DFT results

formula, system, method, remark, initial-state adsorption energy E_ads (negative values indicate binding) [eV], ΔE_rxn (separated reactants → product) [eV]
unmodified anatase TiO2(101), "etch step Cl2(g) → Cl (on 1 O) + Cl (on 1 Ti) (Cl2 breaking its Cl-Cl bond), 1.16 nm² cell", rev-vdW-DF2//r2SCAN+rVV10, not checked against measurements, -0.36, 0.03